[r2SCAN+rVV10 on rev-vdW-DF2 geometries] bare Ta(110), ordered monolayer of the phosphonic acid C12H24F3O3P (R-PO(OH)2 → RPO3H* + ½ H2, R = 12,12,12-trifluorododecyl), 3.26 molecules per nm², 1 per cell (remark: this kind of calculation missed its lab check; such changes were mostly too negative): work-function modification Δϕ due to the coating = -2.03 eV
[rev-vdW-DF2] (111) face of bare aluminum, ordered monolayer of the thiol C12H26S (R-SH → RS* + ½ H2, R = dodecyl), molecules packed at 4.84 per nm², 1 to a cell (remark: this kind of calculation missed its lab check; such changes were mostly too negative; a thicker slab binds a little more weakly): work-function modification Δϕ due to the coating = -0.85 eV
[r2SCAN+rVV10 on rev-vdW-DF2 geometries] (0001) face of bare rhenium, ordered monolayer of the carboxylic acid C7H6O2 (R-COOH → RCOO* + ½ H2, R = phenyl), molecules packed at 4.36 per nm², 2 to a cell (remark: this kind of calculation missed its lab check; such changes were mostly too negative; a ring has leant over, and binds through its carbons): work-function modification Δϕ due to the coating = -1.54 eV
[rev-vdW-DF2] (0001) face of bare titanium, ordered monolayer of the carboxylic acid C13H26O2 (R-COOH → RCOO* + ½ H2, R = dodecyl), molecules packed at 5.39 per nm², 2 to a cell (remark: this kind of calculation missed its lab check; r2SCAN+rVV10's magnetism here may be an artefact; such changes were mostly too negative; a carboxylate has bent over, and binds through its carbon too; without spin, though the layer may be magnetic): work-function modification Δϕ due to the coating = -1.42 eV
[BEEF-vdW on rev-vdW-DF2 geometries] bare β-Ga2O3(010), ordered monolayer of the alcohol C12H26O (R-OH → RO* + H*, R = dodecyl, H* on a surface anion), 1.46 molecules per nm², 1 per cell (remark: this kind of calculation missed its lab check; such changes were mostly too negative; includes a rearrangement of the surface): coating-induced vacuum level shift without band bending = -0.10 eV
[rev-vdW-DF2] (111) face of bare gold, ordered monolayer of the phosphonic acid C6H6F9O3P (R-PO(OH)2 → RPO3H* + ½ H2, R = 1H,1H,2H,2H-perfluorohexyl), molecules packed at 2.29 per nm², 1 to a cell (remark: this kind of calculation missed its lab check; such changes were mostly too negative; without the herringbone reconstruction): work-function modification Δϕ due to the coating = 0.65 eV
[BEEF-vdW on rev-vdW-DF2 geometries] (110) face of bare niobium, ordered monolayer of the carboxylic acid C11H5F17O2 (R-COOH → RCOO* + ½ H2, R = 1H,1H,2H,2H-perfluorodecyl), molecules packed at 3.26 per nm², 1 to a cell (remark: this kind of calculation missed its lab check; such changes were mostly too negative; a carboxylate has bent over, and binds through its carbon too): work-function modification Δϕ due to the coating = 0.84 eV
[BEEF-vdW on rev-vdW-DF2 geometries] pristine GaN(10-10), ordered monolayer of the alcohol C8H18O (R-OH → RO* + H*, R = octyl, H* on a surface anion), molecules packed at 3.04 per nm², 1 to a cell (remark: this kind of calculation missed its lab check; such changes were mostly too negative): coating-induced vacuum level shift without band bending = 0.05 eV
[optB88-vdW on rev-vdW-DF2 geometries] (111) face of bare iridium, ordered monolayer of the phosphonic acid C12H27O3P (R-PO(OH)2 → RPO3* + H2, R = dodecyl), molecules packed at 3.93 per nm², 1 to a cell (remark: this kind of calculation missed its lab check; such changes were mostly too negative; noisy by about 0.05 eV): work-function modification Δϕ due to the coating = -1.64 eV
[optB88-vdW on rev-vdW-DF2 geometries] pristine RuO2(110), ordered monolayer of the thiol C12H26S (R-SH → RS* + H*, R = dodecyl, H* on a surface anion), molecules packed at 5.1 per nm², 2 to a cell (remark: this kind of calculation missed its lab check; r2SCAN+rVV10's magnetism here may be an artefact; such changes were mostly too negative; noisy by about 0.05 eV; a packing that reacted further is lower, so the layer may not last; without spin, though the layer may be magnetic): work-function modification Δϕ due to the coating = -2.13 eV
[optB88-vdW on rev-vdW-DF2 geometries] bare tetragonal SrTiO3(001), SrO-ended, ordered monolayer of the sulfonic acid C18H38O3S (R-SO3H → RSO3* + H*, R = octadecyl, H* on a surface anion), 3.3 molecules per nm², 1 per cell (remark: this kind of calculation missed its lab check; such changes were mostly too negative): coating-induced vacuum level shift without band bending = 1.20 eV
[optB88-vdW on rev-vdW-DF2 geometries] (110) face of bare molybdenum, ordered monolayer of the carboxylic acid C12H22O2 (R-COOH → RCOO* + ½ H2, R = undec-10-enyl), molecules packed at 4.77 per nm², 1 to a cell (remark: this kind of calculation missed its lab check; such changes were mostly too negative; noisy by about 0.05 eV; a carboxylate has bent over, and binds through its carbon too): work-function modification Δϕ due to the coating = -0.47 eV